Crystal & Space group & System & Method & Result & lab value \\
\hline
hafnium oxide & P42/nmc, tetragonal & -2% biaxial strain in the (001) plane & HSE06@PBE & theoretical direct band gap 6.587 eV & unstrained HfO2 (phase not stated): smallest direct gap = 5.9 eV \\
Al8Fe4Gd & I4/mmm, tetragonal & - & DFT (PBEsol) & cell volume per atom 14 Å3/atom & - \\
CoPdOSe & R3m, rhombohedral & +1.5% uniaxial strain along [0001] & DFT (LDA) & electronic DOS in a window of about ±0.2 eV centered on the Fermi energy 0.787 states/eV per atom; average band velocity magnitude at EF 1.889 10⁵ m/s & - \\
InScO3 & R32, rhombohedral & +2% biaxial strain in the (0001) plane & PBE0 & theoretical Eg 4.9 eV & - \\